Computed values

compound; symmetry; system; theory; remark; result
AlGa6InSb8; Fmm2, no. 42; far pair; PET-OMat-S (machine-learned potential); -; E_int of the pair (< 0 for attraction) 0.001 eV
purple plague (Al2Au); -; sodium incorporated on the aluminum sublattice, 12.5% Na; DFT-HSE06; -; N(E) within ~0.4 eV of EF 0.294 states/eV per atom
Ir2Rh7; P-31m, no. 162; platinum incorporated on the iridium sublattice, 1 in 6; DFT-HSE06; -; N(E) within ~0.4 eV of EF 0.913 states/eV per atom
InSTi2; R3m, no. 160; selenium incorporated on the sulfur sublattice, 1 in 7; DFT-HSE06; -; N(E) within ~0.4 eV of EF 0.534 states/eV per atom
SbSiV; P4/nmm, no. 129; neutral vanadium vacancy, 24-atom cell; PBEsol+DMFT; -; "largest persistent d-electron local moment in the paramagnet 0.156 μB; largest equal-time local magnetic moment of any d shell 1.861 μB"
AgAlMg2Te4; I-42m, no. 121; titanium incorporated on the aluminum sublattice, 1 in 5; DFT-r2SCAN; -; "a-axis lattice constant 6.428 Å; length of lattice vector c 12.56 Å; average nearest-neighbor distance at the 4-coordinate dopant site 2.699 Å; relative change in mean atomic volume 0.561 %"
tetradymite-type Sb2SeTe2; -; molybdenum incorporated on the antimony sublattice, 1 in 14; mBEEF; -; "total spin magnetic moment of the cell 3.002 μB; largest local magnetic moment (spin contribution) 2.376 μB"
Ag2CdS2Se2Si; C2, no. 5; tellurium incorporated on the selenium sublattice, 1 in 8; DFT (LDA); doubtful: it includes the strain energy of another functional's geometry; substitution energy E_sub 0.51 eV
CrGaInO6Sc; R3, no. 146; -; B3PW91; -; net spin moment 0.30 μB/atom
AuInSc; P63/mmc, no. 194; -; PET-MAD-S 1.6 (machine-learned potential); -; atomic volume 20.1 Å³ per atom
Ga2La5Ru3; I213, no. 199; zinc incorporated on the gallium sublattice, 1 in 8; DFT-PBEsol; doubtful: the moment doesn't fit the electron count, so bands are partly filled on this k-mesh; "total spin magnetic moment of the cell 0.783 μB; largest local magnetic moment (spin contribution) 0.016 μB"
Lu2Si2O7; C2/m; Au substituting for Si, 1 in 6; DFT-HSE06; -; "average nearest-neighbor distance at the 4-coordinate dopant site 1.988 Å; relative change in mean atomic volume 3.249 %"
In3ScTi3(0001); P63/m, no. 176; 11.7 Å film; MS0; -; work function φ 4.09 eV
AgCu4; C2/m, no. 12; -; r²SCAN+D3(BJ)-ATM; -; atomic volume 12.5 Å³ per atom
Ge2Hf2Ti; P4/mbm, no. 127; -; DFT-r2SCAN; -; atomic volume 17.9 Å³ per atom
MnCrAlO4; Imma; -; DFT (LDA); -; largest local magnetic moment (spin contribution) 4.663 μB
Mg5Y(101); P4/mmm, no. 123; 10.0 Å film; TM; -; work function φ 3.66 eV
Sc4Sb3Se; Cmmm; neutral H interstitial, 32-atom cell, from the pure elements; DFT (LDA); doubtful: it includes the strain energy of another functional's geometry; defect formation energy 0.25 eV
Mo4PtTa5(110); P4/mmm, no. 123; 4.6 Å film; vdW-DF3-opt2; -; work function φ 4.74 eV
MgTi5; P-6m2, no. 187; -; DFT-HSE06; -; N(E) within ~0.4 eV of EF 0.659 states/eV per atom
SrCaIrRh3; R3m; -; DFT-PBEsol; -; atomic volume 18.0 Å³ per atom
zinc-blende SiGe; F-43m; Ru substituting for Si, 1 in 16; DFT-HSE06; doubtful: it includes the strain energy of another functional's geometry; substitution energy E_sub 1.34 eV
TiMnRhGe; F-43m; (110) surface, 8.4 Å film; DFT-HSE06; doubtful; theoretical Eg 0.00 eV
Al2InN6Sc3; C2/m, no. 12; neutral antisite indium on the scandium sublattice (site 2 of 2), 36-atom cell, from the pure elements; PET-OMat-S+D3(BJ) (machine-learned potential); -; defect formation energy 4.95 eV